Simulation summary

Calculations on an O atom (bonded to 1 In, 1 Ga and 2 Zn at 1.86 to 2.24 Å) in amorphous InGaZnO4 (defect-free, quenched sample 7) with r2SCAN with semicore states (remark: such values missed their lab check; a learned potential made the glass; the sign means little, as η is near 1) yield a quadrupole coupling C_Q of ¹⁷O of -1.14 MHz.